ZrPdAg(11-20) surface (space group P6₃/mmc, #194), 9.4 Å film
functional: hybrid DFT (HSE06)
work function: 3.98 eV

RbMgRhCl6 (space group P312), (11-20) surface, 9.4 Å film
functional: PBEsol+DMFT
calculated band gap: 1.39 eV

V4Ni2P3 (space group Amm2), (010) surface, 5.2 Å film
functional: MACE-MPA-0 (machine-learned potential)
surface energy: 1.87 J/m²

YPo (space group Fm-3m, #225)
functional: HISS
remark: doubtful: the k-mesh, or the interpolation on it, may be too coarse
density of states within about 0.4 eV of the Fermi level: 0.657 states/eV per atom

Sc₃Ir₃Ge₂Si (space group P31m, #157)
functional: r²SCAN+SOC
density of states within about 0.4 eV of the Fermi level: 0.308 states/eV per atom

CaY₄Pt₅ (space group P4/mmm, #123)
functional: DFT (PBEsol)
energy of formation: -1.11 eV per atom

Pb₂SnSeTe₂(11-20) surface (space group P3m1, #156), 4.4 Å film
functional: optB86b-vdW
ionization potential: 4.84 eV

ZrRhCuIn, (110)-oriented film, about 9 Å thick, with Co for the outermost Cu
functional: DFT (PBEsol)
work function: 4.08 eV

AgCu₂O₄ (space group C2/c, #15), substitutional Pt on the Cu site (Pt_Cu), 1 in 8
functional: DFT-LDA
density of states within about 0.4 eV of the Fermi level: 0.406 states/eV per atom

CaYRh₄Ge₄ (space group Cmmm, #65), substitutional Co on the Rh site (Co_Rh), 1 in 12
functional: hybrid DFT (HSE06)
substitution energy: 1.75 eV

FeCo₂ (space group P4/mmm, #123), neutral vacancy on the Fe sublattice (V_Fe), 24-atom cell
functional: DFT (r2SCAN)
density of states within about 0.4 eV of the Fermi level: 0.656 states/eV per atom
spin polarisation near the Fermi level: -60.12 %
net spin moment of the cell: 50.02 μB
largest spin moment on one atom: 3.034 μB

Mg₂Ag₂Ga₂Se₅I (space group Cm, #8), middle pair
functional: r²SCAN+SOC
remark: doubtful: it includes the strain energy of another functional's geometry
interaction energy of the pair (negative for attraction): -0.377 eV

LiNi₂P₂ (space group I4/mmm, #139), neutral vacancy on the P sublattice (V_P), 25-atom cell, from the pure elements
functional: DFT (PBEsol)
defect formation energy: 2.69 eV

Sr₂CaRuO₆ (space group Fm-3m, #225)
functional: PBEsol+DMFT
remark: not the ground state
largest lasting moment of a d shell in the paramagnet: 1.305 μB
largest instantaneous moment of a d shell: 2.046 μB
mass enhancement of the quasiparticles: 2.129

PtNiCu₂Al₆ (space group P3m1, #156)
functional: HSEsol
density of states within about 0.4 eV of the Fermi level: 0.159 states/eV per atom

HfSn₃O₈ (space group Cm, #8), neutral vacancy on the Sn sublattice (V_Sn) (site 3 of 3), 36-atom cell
functional: r²SCAN+D3(BJ)-ATM
net spin moment of the cell: 4 μB
largest spin moment on one atom: 0.842 μB

AuCu2Zn (space group Pmmm), (110) surface, 13.1 Å film
functional: DFT (r2SCAN)
mean distance to the nearest neighbour: 2.588 Å
distance between the film's outermost nuclei: 11.17 Å
shortest distance between two atoms: 2.551 Å

Mg2InN (space group R-3m)
functional: DFT (r2SCAN)
lattice constant a: 3.219 Å
lattice constant c: 22.66 Å

Y3Se2 (space group R-3c)
functional: HISS
density of states within about 0.2 eV of the Fermi level: 0.601 states/eV per atom

Cu₃AsS₄ (space group P-43m, #215), substitutional Cd on the Cu site (Cd_Cu), 1 in 12
functional: DFT (PBEsol)
density of states within about 0.4 eV of the Fermi level: 0.362 states/eV per atom

Sr₂Zn₃Ga₄Ge (space group P-4m2, #115), neutral Ge on the Zn site (Ge_Zn) (5-fold site), 30-atom cell, from the pure elements
functional: PET-MAD-S 1.6 (machine-learned potential)
defect formation energy: 0.10 eV

HfNiAl (space group P-62m)
functional: DFT (PBEsol)
volume: 15.2 Å³ per atom

ScZr₂Rh₄Zn(11-20) surface (space group R-3m, #166), 9.0 Å film
functional: hybrid DFT (HSE06)
density of states within about 0.2 eV of the Fermi level: 0.412 states/eV per atom

YIr₂O₆(11-20) surface (space group P-31m, #162), 5.2 Å film
functional: MACE-MPA-0 (machine-learned potential)
remark: not the ground state
surface energy: 1.01 J/m²